First-principles data

La2MgMnO6 (space group P21/c) | r2SCAN+U | largest site-resolved magnetic moment: 2.57 μ_B | saturation magnetisation μ_0M_s: 0.00 T | energy gain of the FM state over the most stable alternative spin configuration: -3 meV per magnetic atom
MnRhAl2 (space group P4/mmm) | r²SCAN | largest site-resolved magnetic moment: 2.89 μ_B | saturation magnetisation μ_0M_s: 0.56 T | magnitude of the spin polarization at the Fermi level: 14 % | energy gain of the FM state over the most stable alternative spin configuration: 25 meV per magnetic atom
tetragonal Yb4OF6 (space group P4_2/nmc) | r²SCAN (remark: the magnetic order is undecided) | largest site-resolved magnetic moment: 0.16 μ_B | saturation magnetisation μ_0M_s: 0.00 T | magnitude of the spin polarization at the Fermi level: 0.00 % | energy gain of the FM state over the most stable alternative spin configuration: -2 meV per magnetic atom
tetragonal Mn6Ru2H (space group I4/mmm) | r²SCAN | largest site-resolved magnetic moment: 3.36 μ_B | saturation magnetisation μ_0M_s: 0.89 T | magnitude of the spin polarization at the Fermi level: 45 %